Computed values

Ge (Fd-3m), interstitial fluorine atom at a 90° Shockley partial dislocation, Burgers vector 1/6⟨112⟩, line along ⟨110⟩, glide plane (111), core structure: glide set, with the single-period reconstruction, one defect per 16.1 Å of line by r²SCAN -> d_min(F–X) in bulk, X = any neighboring atom, charge state -1 2.42 Å, Löwdin partial charge of F in the bulk for the -1 charge state -0.58 e
GaN (P63mc), interstitial F atom at an edge-type threading dislocation (a-type), Burgers vector 1/3⟨11-20⟩, line along [0001], glide plane (1-100), core structure: 8 ring, one defect per 10.4 Å of line by r²SCAN -> F nearest-neighbour distance at the dislocation core (q = -1) 1.88 Å, Loewdin partial charge of the fluorine atom at the dislocation core, for overall defect charge -1 -0.40 e, core-centre distance of the minimum-energy site, charge -1 1.2 Å, Voronoi excess volume, before segregation, of its most favourable core site at charge -1 12.2 %